Crystal  Symmetry  System  Functional  Result
Pt₃AgCu₂Al₂  Pmmm  -  SOGGA  average DOS within approximately ±0.4 eV of the Fermi level 0.245 states/eV per atom
Pt₂Si  I4/mmm  point defect Bi_Pt, 1 in 32  rev-vdW-DF2  average DOS within approximately ±0.4 eV of the Fermi level 0.330 states/eV per atom
PtGe₂  Pnnm  point defect Ag_Pt, 1 in 8  WC  average DOS within approximately ±0.4 eV of the Fermi level 0.340 states/eV per atom
Ti₄BN₂  Cmcm  point defect As_N, 1 in 12  vdW-DF-cx  average DOS within approximately ±0.4 eV of the Fermi level 0.501 states/eV per atom
Y8GaTe4S3  R-3m  neutral Y vacancy (3-fold site), 32-atom cell  r²SCAN  average DOS within approximately ±0.4 eV of the Fermi level 0.355 states/eV per atom
Pt₅Ag₃  C2/m  point defect Mg_Ag (site 1 of 2), 1 in 9  r2SCAN+SOC  average DOS within approximately ±0.4 eV of the Fermi level 0.762 states/eV per atom
Pt₈Ga  I4/mmm  point defect Ir_Pt (next to 2 Ga and 10 Pt), 1 in 24  PBEsol  average DOS within approximately ±0.4 eV of the Fermi level 0.981 states/eV per atom
Sc₆ZnSe₅  C2/m  point defect V_Se (q = 0) (site 1 of 3), 36-atom cell  HSE06  average DOS within approximately ±0.4 eV of the Fermi level 0.324 states/eV per atom
MnRu₂As  Fm3̄m  point defect Hᵢ (q = 0), 32-atom cell  PBEsol  average DOS within approximately ±0.4 eV of the Fermi level 0.611 states/eV per atom; spin polarisation near the Fermi level 64.23 %; net spin magnetic moment per cell 32.21 μ_B; maximum local spin moment 3.384 μ_B
AuCu I  -  point defect Sb_Au, 1 in 16  BEEF-vdW  average DOS within approximately ±0.4 eV of the Fermi level 0.287 states/eV per atom
Mo₉Pt₂Ag  P2/m  -  EV93  average DOS within approximately ±0.4 eV of the Fermi level 0.803 states/eV per atom
Cs₂AuCdO  P1̄  point defect V_Cd (q = 0), 30-atom cell  r²SCAN  average DOS within approximately ±0.4 eV of the Fermi level 0.184 states/eV per atom